Computed values

Hf2TiTe6 in P-3m1 by rVV10 (remark: without LO-TO splitting) → highest Γ-point phonon frequency 233 cm⁻¹
FrRb₂Ag₃Bi₂ in R-3m, #166 by GGA-PBEsol (remark: without LO-TO splitting) → highest Γ-point phonon frequency 175 cm⁻¹